Simulation summary

DD-RSH-CAM predicts that Zn2GeSiN4 (I-4, tetragonal) has a calculated band gap of 4.7 eV.